Computed values

Calculations on v_Se⁰ (4-fold site) in Mn1 Se8 Ti4 in I4̄m2, tetragonal (26-atom supercell) with r2SCAN meta-GGA yield a density of states within about 0.4 eV of the Fermi level of 0.400 states/eV per atom, a spin polarisation near the Fermi level of 65.53 %, a net spin moment of the cell of 15.94 μB and a largest spin moment on one atom of 4.425 μB. With r2SCAN meta-GGA, we obtain for v_Sb⁰ in Au2 Ga2 Sb1 in P6₃/mmc, hexagonal (30-atom supercell) a density of states within about 0.4 eV of the Fermi level of 0.338 states/eV per atom. Calculations on Au3 Bi3 In2 in Pmmm, orthorhombic with HISS (remark: doubtful: it relaxed to a cell whose proportions differ from the given one's by over 8%) yield a density of states within about 0.4 eV of the Fermi level of 0.359 states/eV per atom. Calculations on Co_Ni in Hf2 Ni1 Zr1 in P4/mmm, tetragonal (1/8 substitution) with HSEsol yield a density of states within about 0.4 eV of the Fermi level of 0.714 states/eV per atom. With GGA-PBEsol, we obtain for Ga2 In2 S1 Te3 in R3m, rhombohedral a density of states within about 0.4 eV of the Fermi level of 0.398 states/eV per atom. Calculations on Br4 Fe1 Mn1 in R3̄m, rhombohedral with r2SCAN meta-GGA (remark: doubtful: the run may have ended in a false, metastable or unconverged electronic or spin state) yield a density of states within about 0.4 eV of the Fermi level of 0.375 states/eV per atom. Calculations on Zn substituting for Al (9-fold site) in LaIrAl6 in P4/mmm (1 in 24) with TM yield a density of states within about 0.4 eV of the Fermi level of 0.337 states/eV per atom. Calculations on Al4 Ir1 Rh2 in Cmmm, orthorhombic with WC yield a density of states within about 0.4 eV of the Fermi level of 0.372 states/eV per atom. Calculations on v_Ge⁰ (site 1 of 2) in Ge5 S1 Y8 in I4̄, tetragonal (28-atom supercell) with r2SCAN meta-GGA yield a density of states within about 0.4 eV of the Fermi level of 0.743 states/eV per atom. Calculations on Pt_Sn in A15 Nb₃Sn in Pm3̄n, cubic (1/8 substitution) with HISS yield a density of states within about 0.4 eV of the Fermi level of 0.820 states/eV per atom. Calculations on Hf_Y in Cu1 Mg3 Si2 Y3 in P6̄2m, hexagonal (1/9 substitution) with GGA-PBEsol yield a density of states within about 0.4 eV of the Fermi level of 0.430 states/eV per atom. With r2SCAN meta-GGA, we obtain for Va_Ru⁰ in Co1 Mg1 Ru1 V1 in F4̄3m, cubic (32-atom supercell) (remark: doubtful: the average over energy may be far from the value at the Fermi level itself, and can even change the other way) a density of states within about 0.4 eV of the Fermi level of 0.449 states/eV per atom. With GGA-PBEsol, we obtain for v_Cu⁰ in Bi1 Cu1 Zn1 in F4̄3m, cubic (24-atom supercell) a density of states within about 0.4 eV of the Fermi level of 0.342 states/eV per atom. With TASK, we obtain for SrAuZn2Sn in I4mm a density of states within about 0.4 eV of the Fermi level of 0.306 states/eV per atom. With MS2, we obtain for N4 Ti6 V1 Zr1 in Amm2, orthorhombic a density of states within about 0.4 eV of the Fermi level of 0.529 states/eV per atom. Calculations on Pd1 S1 Se1 in P3m1, trigonal with r2SCAN+D3(BJ) yield a density of states within about 0.4 eV of the Fermi level of 0.329 states/eV per atom. With DFT-LDA, we obtain for v_S⁰ in Ag1 S2 in Pa3̄, cubic (24-atom supercell) a density of states within about 0.4 eV of the Fermi level of 0.460 states/eV per atom. Calculations on La_Ba in Ba4 Bi1 Se2 in I4₁/amd, tetragonal (1/16 substitution) with r2SCAN meta-GGA yield a density of states within about 0.4 eV of the Fermi level of 0.680 states/eV per atom. With OFR2, we obtain for Al_Co (site 6 of 7) in Co7 Ni5 Pd2 in P3m1, trigonal (dopant: Al, 4.76%) a density of states within about 0.4 eV of the Fermi level of 1.180 states/eV per atom, a spin polarisation near the Fermi level of -65.15 %, a net spin moment of the cell of 43.44 μB and a largest spin moment on one atom of 1.722 μB. With vdW-DF2, we obtain for S2 Sc6 Se1 Te3 in C2/m, monoclinic a density of states within about 0.4 eV of the Fermi level of 0.535 states/eV per atom. With HSE06 hybrid DFT, we obtain for Zn_Ru in WC-type RuB (dopant: Zn, 12.5%) a density of states within about 0.4 eV of the Fermi level of 0.171 states/eV per atom. With r2SCAN+SOC, we obtain for Cd substituting for Au in YAuAl in Pnma (1 in 8) a density of states within about 0.4 eV of the Fermi level of 0.457 states/eV per atom. Calculations on Ta_Mo in Mg1 Mo1 O4 Sc1 in Imma, orthorhombic (dopant: Ta, 12.5%) with r2SCAN meta-GGA (remark: doubtful: the cells may differ in a second way, such as a distortion that only some of them made, so their differences needn't come from the stated change) yield a density of states within about 0.4 eV of the Fermi level of 0.343 states/eV per atom. Calculations on Hf_Ti (site 1 of 2) in Co3 Ti1 in C2/m, monoclinic (1/9 substitution) with GGA-PBEsol yield a density of states within about 0.4 eV of the Fermi level of 1.275 states/eV per atom, a spin polarisation near the Fermi level of -47.90 %, a net spin moment of the cell of 24.43 μB and a largest spin moment on one atom of 1.129 μB.